Computed values

Y₃HfFe₈ [R3m] by r²SCAN -> N_4d(E_F) of Y in states/(eV·Y atom) 0.41, N_5d(E_F) of Hf in states/(eV·Hf atom) 0.38, N_3d(E_F) of Fe in states/(eV·Fe atom) 0.50
Fe₅CoPt₂ [I4/mmm] by r²SCAN -> N_3d(E_F) of Fe in states/(eV·Fe atom) 0.61, N_3d(E_F) of Co in states/(eV·Co atom) 0.27, N_5d(E_F) of Pt in states/(eV·Pt atom) 0.26
Fe₃IrPt₆ [P2₁/m] by r²SCAN -> N_3d(E_F) of Fe in states/(eV·Fe atom) 0.77, N_5d(E_F) of Ir in states/(eV·Ir atom) 1.26, N_5d(E_F) of Pt in states/(eV·Pt atom) 0.45
La3Mg [Pm-3m] by r²SCAN -> N_5d(E_F) of La in states/(eV·La atom) 1.21, N_4f(E_F) of La in states/(eV·La atom) 0.10
Y₃RhB₇ [Cmcm] by r²SCAN -> N_4d(E_F) of Y in states/(eV·Y atom) 0.41, N_4d(E_F) of Rh in states/(eV·Rh atom) 0.44, N_2p(E_F) of B in states/(eV·B atom) 0.090
SrIr₂Ga₉ [P6/mmm] by r²SCAN -> N_4d(E_F) of Sr in states/(eV·Sr atom) 0.14, N_5d(E_F) of Ir in states/(eV·Ir atom) 0.13, N_4s(E_F) of Ga in states/(eV·Ga atom) 0.019, N_4p(E_F) of Ga in states/(eV·Ga atom) 0.12
ZrCr₃ [R3̄m] by r²SCAN -> N_4d(E_F) of Zr in states/(eV·Zr atom) 0.60, N_3d(E_F) of Cr in states/(eV·Cr atom) 0.40
Ta₄GeP [P4/mcc] by r²SCAN -> N_5d(E_F) of Ta in states/(eV·Ta atom) 0.67, N_4s(E_F) of Ge in states/(eV·Ge atom) 0.008, N_4p(E_F) of Ge in states/(eV·Ge atom) 0.11, N_3p(E_F) of P in states/(eV·P atom) 0.064
TiCu₆Zn [C2/m] by r²SCAN -> N_3d(E_F) of Ti in states/(eV·Ti atom) 1.10, N_3d(E_F) of Cu in states/(eV·Cu atom) 0.087, N_3d(E_F) of Zn in states/(eV·Zn atom) 0.007
Mo₈Cr [I4/mmm] by r²SCAN -> N_4d(E_F) of Mo in states/(eV·Mo atom) 0.38, N_3d(E_F) of Cr in states/(eV·Cr atom) 0.50
BaRh₂Ga₅ [Immm] by r²SCAN -> N_5d(E_F) of Ba in states/(eV·Ba atom) 0.36, N_4d(E_F) of Rh in states/(eV·Rh atom) 0.47, N_4s(E_F) of Ga in states/(eV·Ga atom) 0.041, N_4p(E_F) of Ga in states/(eV·Ga atom) 0.34
RbLi₄Cu₃F₁₂ [Im3̄] by r²SCAN -> N_3d(E_F) of Cu in states/(eV·Cu atom) 2.32, N_2p(E_F) of F in states/(eV·F atom) 0.66
Ca₃LaAg₂ [Pmc2₁] by r²SCAN -> N_3d(E_F) of Ca in states/(eV·Ca atom) 0.71, N_5d(E_F) of La in states/(eV·La atom) 1.99, N_4f(E_F) of La in states/(eV·La atom) 0.13, N_4d(E_F) of Ag in states/(eV·Ag atom) 0.041
LaYInGa [F4̄3m] by r²SCAN -> N_4p(E_F) of Ga in states/(eV·Ga atom) 0.23
TiP-type ZrAs [P63/mmc] by r²SCAN -> N_4d(E_F) of Zr in states/(eV·Zr atom) 0.60, N_4s(E_F) of As in states/(eV·As atom) 0.003, N_4p(E_F) of As in states/(eV·As atom) 0.049
CuCo₃S₈ [R3̄] by r²SCAN -> N_3d(E_F) of Cu in states/(eV·Cu atom) 0.33, N_3d(E_F) of Co in states/(eV·Co atom) 0.51, N_3p(E_F) of S in states/(eV·S atom) 0.20
TiV₆Mo₂ [C2/m] by r²SCAN -> N_3d(E_F) of Ti in states/(eV·Ti atom) 0.93, N_3d(E_F) of V in states/(eV·V atom) 1.24, N_4d(E_F) of Mo in states/(eV·Mo atom) 0.52
GdCuSi₂ [Cmcm] by r²SCAN -> N_5d(E_F) of Gd in states/(eV·Gd atom) 0.28, N_4f(E_F) of Gd in states/(eV·Gd atom) 0.066, N_3d(E_F) of Cu in states/(eV·Cu atom) 0.059, N_3p(E_F) of Si in states/(eV·Si atom) 0.16
TaNi₄Ag [F4̄3m] by r²SCAN -> N_5d(E_F) of Ta in states/(eV·Ta atom) 0.47, N_3d(E_F) of Ni in states/(eV·Ni atom) 0.68, N_4d(E_F) of Ag in states/(eV·Ag atom) 0.048
PuOs2Si2 [I4/mmm] by r²SCAN -> N_6d(E_F) of Pu in states/(eV·Pu atom) 0.55, N_5f(E_F) of Pu in states/(eV·Pu atom) 1.34, N_5d(E_F) of Os in states/(eV·Os atom) 0.65, N_3p(E_F) of Si in states/(eV·Si atom) 0.17
LaPdP [P6₃/mmc] by r²SCAN -> N_5d(E_F) of La in states/(eV·La atom) 0.27, N_4f(E_F) of La in states/(eV·La atom) 0.026, N_4d(E_F) of Pd in states/(eV·Pd atom) 0.043, N_3p(E_F) of P in states/(eV·P atom) 0.071
BaAg2In2 [I4/mmm] by r²SCAN -> N_5d(E_F) of Ba in states/(eV·Ba atom) 0.74, N_4d(E_F) of Ag in states/(eV·Ag atom) 0.058, N_5s(E_F) of In in states/(eV·In atom) 0.065, N_5p(E_F) of In in states/(eV·In atom) 0.71
In7Ga2 [P-31m] by r²SCAN -> N_5s(E_F) of In in states/(eV·In atom) 0.093, N_5p(E_F) of In in states/(eV·In atom) 0.29, N_4s(E_F) of Ga in states/(eV·Ga atom) 0.066, N_4p(E_F) of Ga in states/(eV·Ga atom) 0.35
Ba₂Pd₆SiP [R3̄m] by r²SCAN -> N_5d(E_F) of Ba in states/(eV·Ba atom) 0.33, N_4d(E_F) of Pd in states/(eV·Pd atom) 0.26, N_3p(E_F) of Si in states/(eV·Si atom) 0.91, N_3p(E_F) of P in states/(eV·P atom) 0.23
La₃TeS₂ [P3̄m1] by r²SCAN+rVV10 -> N_5d(E_F) of La in states/(eV·La atom) 0.76, N_4f(E_F) of La in states/(eV·La atom) 0.19, N_5s(E_F) of Te in states/(eV·Te atom) 0.003, N_5p(E_F) of Te in states/(eV·Te atom) 0.066, N_3p(E_F) of S in states/(eV·S atom) 0.066
Ni₅Zn₂Si [I4/mmm] by r²SCAN -> N_3d(E_F) of Ni in states/(eV·Ni atom) 0.59, N_3d(E_F) of Zn in states/(eV·Zn atom) 0.014, N_3p(E_F) of Si in states/(eV·Si atom) 0.27
AuSn4Sb [Cmcm] by r²SCAN -> N_5d(E_F) of Au in states/(eV·Au atom) 0.089, N_5s(E_F) of Sn in states/(eV·Sn atom) 0.065, N_5p(E_F) of Sn in states/(eV·Sn atom) 0.37, N_5s(E_F) of Sb in states/(eV·Sb atom) 0.042, N_5p(E_F) of Sb in states/(eV·Sb atom) 0.54
Cs3K2YF9 [P-3m1] by r²SCAN -> N_4d(E_F) of Y in states/(eV·Y atom) 0.002, N_2p(E_F) of F in states/(eV·F atom) 0.82
SrPd₂Al [R3̄m] by r²SCAN -> N_4d(E_F) of Sr in states/(eV·Sr atom) 0.37, N_4d(E_F) of Pd in states/(eV·Pd atom) 0.16, N_3p(E_F) of Al in states/(eV·Al atom) 0.50
Y2Ni3PdSi4 [P-4m2] by r²SCAN -> N_4d(E_F) of Y in states/(eV·Y atom) 0.57, N_3d(E_F) of Ni in states/(eV·Ni atom) 0.48, N_4d(E_F) of Pd in states/(eV·Pd atom) 0.38, N_3p(E_F) of Si in states/(eV·Si atom) 0.32
Ni₂Zn₃ [P4/mmm] by r²SCAN -> N_3d(E_F) of Ni in states/(eV·Ni atom) 0.62, N_3d(E_F) of Zn in states/(eV·Zn atom) 0.008
LaNi₄Sn₆ [Fmm2] by r²SCAN -> N_5d(E_F) of La in states/(eV·La atom) 0.56, N_4f(E_F) of La in states/(eV·La atom) 0.11, N_3d(E_F) of Ni in states/(eV·Ni atom) 0.51, N_5s(E_F) of Sn in states/(eV·Sn atom) 0.082, N_5p(E_F) of Sn in states/(eV·Sn atom) 0.29